| Crystal | Space group | System | Method | WF [eV] |
|---|---|---|---|---|
| hexagonal Sc₂RuAl₃(112̄0) surface | P6₃/mmc, no. 194 | - | PBEsol | 3.9 |
| Pd2Ge | I4/mmm | (001) surface | r²SCAN | 4.8 |
| AuZnAl | Fddd | (311) surface | r²SCAN | 4.2 |
| Sc3AlSi2 | Immm | (001) surface | r2SCAN+rVV10 | 2.9 |
| triclinic Pd₄Ag₇Au(12̄1) surface | P1̄, no. 2 | - | r2SCAN+rVV10 | 4.8 |
| tetragonal ThRuSi₃(110) surface | I4mm, no. 107 | - | r²SCAN | 4.1 |
| Hf₂CSe MAX phase(0001) surface | - | - | r2SCAN+rVV10 | 5.2 |
| monoclinic Cu₈Zn₃(113) surface | C2/m, no. 12 | - | r2SCAN+rVV10 | 4.9 |
| Zr2Ni7 | C2/m | (021) surface, no spin | r²SCAN | 4.2 |
| tetragonal Nb₃Al₂(111) surface | P4/mbm, no. 127 | - | r²SCAN | 4.2 |
| ZrNiAs | Pnma | (101) surface, no spin | r²SCAN | 4.3 |
| tetragonal CaScBi(001) surface | P4/nmm, no. 129 | - | r2SCAN+rVV10 | 2.3 |